clean Ru(0001) surface, Cl atom (in Cl2MoO; bonded to Mo) of the adsorbed product of the step MoO2Cl2 → MoOCl2* + O*, 0.99 nm⁻² coverage; r2SCAN ΔSCF on r2SCAN+rVV10 geometries (remark: its lab check passed, but had no case like this; the product may have lower forms); BE(Cl 2p3/2) relative to the Fermi edge with single-line experimental calibration 198.05 eV
CH3NH2 adsorbed on Sc/Si-terminated ScSi(010) (axes c < a < b); optB88-vdW//rev-vdW-DF2 (remark: the same calculation in rev-vdW-DF2 missed its lab check on binding energies; the program warned about an electronic state); adsorption free energy in the harmonic approximation at 200 °C and 10 Pa -0.02 eV; adsorption free energy in the harmonic approximation at 300 °C and 10 Pa 0.21 eV; adsorption free energy in the harmonic approximation at 400 °C and 10 Pa 0.44 eV
the second transition state in the aqueous cleavage of the Si-O bond of Si(CH(CH3)2)(OH)2-OSiH3 (a cluster model of a low-k film or a silane's monolayer) by HF with H3O⁺, 3 further explicit waters, etchant at 1 mol/L, its parts already together, associative path; at this point: H transfer; B3LYP-D4/C-PCM; Si(central)–O(leaving) bond length 1.836 angstrom; magnitude of the imaginary frequency ν‡ 406 cm^-1
amorphous InZnO_x (In/Zn = 1/2), O atom (bonded to 4 In; 3.32 Å from the defect) at an O vacancy (charge +2; the missing O was bonded to 3 In and 1 Zn; nearest metals In at 2.3 Å, Zn at 2.5 Å, In at 2.7 Å, In at 3.2 Å and In at 3.3 Å); r2SCAN meta-GGA (remark: such values missed their lab check; a learned potential made the glass); ¹⁷O QCC (C_Q) 4.00 MHz; asymmetry η_Q of the quadrupole coupling tensor 0.51
(2×2)-O_fcc/Ir(111) at θ_O = 0.25, C atom (in C4H12NSi; bonded to 3 H and Si; one of 2 alike) of reacted SiMe3(NMe2) (split into C4H12NSi (on Ir and O) and CH3 (on O)), 0.98 nm⁻² coverage; r2SCAN on r2SCAN+rVV10 geometries (remark: other products may be lower; the hole is probably overscreened in this small cell); C Bader charge (core-hole state, incl. hole charge) -1.44 e; Bader electron gain ΔN of the adsorbate in response to core ionization (overestimates the transferred charge) 0.34
bare Mo(110), S atom (bonded to H and C, and to 2 Mo of the surface) of intact adsorbed PhSH, coverage 0.89 per nm²; r2SCAN ΔSCF on r2SCAN+rVV10 geometries (remark: not checked against measurements; at best metastable, as a reacted form is lower); core-level S 2p3/2 binding-energy shift (relative to S bonded to H and C in gaseous PhSH, after adding the adsorbate-free surface's work function) -0.64 eV; initial-state part of the S 2p3/2 shift (relative to S bonded to H and C in gaseous PhSH, after adding the adsorbate-free surface's work function) 2.44 eV; final-state (screening) part of the S 2p3/2 shift (relative to S bonded to H and C in gaseous PhSH, after adding the adsorbate-free surface's work function) -3.08 eV
amorphous Si3N4 surface with 4.3 NH2 and 4.3 NH groups per nm², N atom (bonded to 2 C and Ti, and to Si of the surface) of intact adsorbed Ti(NMe2)4, 0.86 nm⁻² coverage; HSE06 ΔSCF on r2SCAN+rVV10 geometries (remark: not checked against measurements; one small patch, and a learned potential made the glass; the surface is metastable, as it has a lower form; partly dissociated, with a bond stretched by over 18%; a bond of the surface opens); N 1s core-electron binding energy shift ΔCEBE relative to N with 2 C and Ti as bonded neighbours in Ti(NMe2)4 vapour 0.63 eV
amorphous InGaZnO4 with a low mass density of 5.24 g cm⁻³, Ga atom (bonded to 4 O at 1.81 to 1.88 Å), melt-quench model no. 8, without defects; HSE06 on r2SCAN geometries (remark: such values missed their lab check; a learned potential made the glass); C_Q(⁷¹Ga) 16.7 MHz
free pair of neutral arsenic and cesium atoms, lowest-energy state found, with respect to the isolated atoms; scalar-relativistic ωB97M-V (remark: not checked against measurements); interatomic potential energy U(r) at r = 2.2 Å 1.439 eV; interatomic potential energy U(r) at r = 2.4 Å 0.312 eV; interatomic potential energy U(r) at r = 2.6 Å -0.426 eV; interatomic potential energy U(r) at r = 2.8 Å -0.980 eV
gas-phase dissociative ionization e⁻ + AcOnBu → CH3CH2CH2CH2O⁺ (rearranged) + CH3CO + 2 e⁻, parent molecule: butyl acetate; ωB97M-V//ωB97X-D3(BJ); reaction threshold energy from thermochemistry at 0 K 10.23 eV
gas-phase dissociation SiMe2Cl → SiMeCl + CH3; CCSD(T)//ωB97X-D3(BJ) (remark: not checked against measurements); 0 K bond dissociation energy 2.36 eV
a shorted capacitor of tetragonal (P4mm) KNbO3 (001) between Pd(001) electrodes, 17 cation planes thick, ending in KO, fcc Pd strained to fit the film, abrupt single-domain model; r2SCAN+rVV10 (remark: not checked against measurements); internal electric field along the film normal (positive along the polarization) -2.5 MV/cm
HF2⁻-mediated Sc–O bond scission in the Sc2O3 model cluster Sc(OH)F(H2O)-OSc(OH)2(H2O) in water, 3 additional explicit water molecules, 1 M etchant, pathway in which the metal first binds the incoming group; LC-ωPBE-D3(BJ)/SMD//B3LYP-D4 (remark: this method missed its lab check; the metal has fewer neighbors than in many solids, so may react far more easily than its film; the metal may hold too few waters; ωB97M-V's barriers on metals are below measured ones; forms with a further bridge, which can be much lower, were left out); activation free energy at 25 °C (largest rise from the reactants or any earlier minimum) 52.2 kJ mol⁻¹; log10 of the pseudo-first-order Eyring rate constant per bond in s⁻¹ at 25 °C and 1 mol/L etchant 3.6
rutile-phase TiO2 with 3 scandium substituted for titanium and 1 interstitial scandium for every 12 formula units, minimum-energy configuration among those examined, no residual stress, sp. gr. P1, rutile parent-cell axes (a ≤ b); r2SCAN+rVV10 (remark: this method missed its lab check; the rutile cell can't hold a distortion that may lower it; undoped rutile TiO2 comes out much too soft); ω_soft (E ∥ a) 82 cm^-1; frequency of the b-polarised soft phonon 67 cm^-1; wavenumber of the soft transverse optical phonon polarised along c 67 cm^-1; fractional soft-mode contribution to ε_ion along a 0.19; soft-mode fraction of the ionic dielectric constant along b 0.18; soft-mode fraction of the ionic dielectric constant along c 0.20
one In atom filling a single Rh vacancy 2.3 Å beneath the Al/Rh-terminated (110) facet of RhAl; rev-vdW-DF2 (remark: this method missed its lab check on pure metals; metastable, as a structure with a displaced host atom lies over 1 eV lower); substitutional impurity formation energy (μ_In set by gaseous InH3 minus 3/2 H2, μ_Rh by bulk solid Rh) 0.87 eV; E_seg (vs. equivalent site 4.3 Å deep, negative when this site is preferred) -0.96 eV
gas-phase dissociative ionization e⁻ + CuCp(thf) → CuCp + THF⁺ + 2 e⁻, thf: tetrahydrofuran; r2SCAN-D4//ωB97X-D3(BJ) (remark: not checked against measurements); reaction threshold energy from thermochemistry at 0 K 10.23 eV
an O dangling bond (backed by one Al) near the interface of amorphous Al2O3 on monolayer WSe2, 1.2 Å into the amorphous Al2O3 from interface 2, Fermi level at the VBM of monolayer WSe2, against H2 molecules; HSE06+D3(BJ) (remark: one site in one model; the defect moves or rebonds away from this site; not checked against measurements); formation energy of the charge state -1 defect from the hydrogen-passivated site 1.64 eV
interstitial C at the coincidence interface of C54 TiSi2(001) with Ta-terminated WC-type TaN(0001), most stable site, one solute atom per 1.38 nm², matched at 7:19 surface cells, rotated by 4.2°, TaN strained by -1.2% and -1.8%, with a the shortest axis and c the longest; r2SCAN meta-GGA (remark: an idealized interface, with no sites tried inside the TaN; the host has moments that may be an artifact); r_min(C–Si) measured from the solute 1.88 angstrom; r_min(C–Ta) measured from the solute 2.16 angstrom; r_min(C–Ti) measured from the solute 2.37 angstrom; QTAIM charge of the C solute -2.47 e; V_Vor(C solute) 9.6 Å3
wurtzite Ga0.75Sc0.25N alloyed with In at 8.33% of the cation sites, zero stress, one Ga32Sc12In4N48 special quasirandom structure (SQS); DFT (PBEsol) (remark: not checked against measurements); v_L along c at constant D 6.95 km s⁻¹
anatase TiO2 co-doped with 1 Lu and 1 Ta on Ti sites per 8 formula units, space group P2, fully optimized lattice, most stable atomic arrangement found, axes referred to ideal anatase with a ≤ b; r2SCAN+rVV10 (remark: not checked against measurements; its symmetry isn't settled); unit-cell edge length a 3.831 angstrom; cell parameter along the b axis 3.831 angstrom; lattice parameter c 9.784 angstrom; V/Z 35.91 Å3; largest departure of a unit-cell angle from 90° 0.1 degrees
amorphous In-Ga-Zn oxide (In:Ga:Zn = 1:1:2), Ga atom (bonded to 4 O at 1.83 to 1.85 Å), defect-free, quenched sample 3; r2SCAN meta-GGA (remark: such values missed their lab check; a learned potential made the glass); C_Q(⁷¹Ga) 6.2 MHz; asymmetry η_Q of the quadrupole coupling tensor 0.54
undercoordinated Si atom with three O neighbours near the interface in model 2 of SiO2 on Si(001), 2.6 Å into the amorphous SiO2 from interface 1, total charge 0, reaction: Si-H → bare Si + H on a nearby anion; HSE06 hybrid DFT (remark: one path at one site in one model; this method missed its lab check); forward activation energy 3.62 eV
isolated slab with 8 metal-atom layers built from bulk ferroelectric Pca21 ZrO2 in the (101) orientation, polar c axis, NH2⁻ groups added to the positive face and H⁺ ions to the negative face, 1 of each per 37 Å² surface cell; r2SCAN+rVV10 (remark: not checked against measurements); effective coordination number CN_eff for cation plane 7, starting from the surface with positive polarization charge 6.4; effective coordination number CN_eff for cation plane 8, starting from the surface with positive polarization charge 5.0
isolated slab with 3 metal-atom layers built from bulk antipolar Pbca Hf0.5Zr0.5O2 in the (210) orientation, indices defined for lattice constants 10.0, 5.2, 5.1 Å, hafnium and zirconium occupying alternate planes, nothing adsorbed; r2SCAN on r2SCAN+rVV10 geometries (remark: not checked against measurements; it may have no barrier to the lower form; only metastable); surface energy σ (mean of both faces) 1.90 J/m2; energy with respect to the bulk monoclinic (P21/c) phase 1490.4 meV per cation; vacuum-level difference ΔE_vac between the two sides (absolute value) 0.00 eV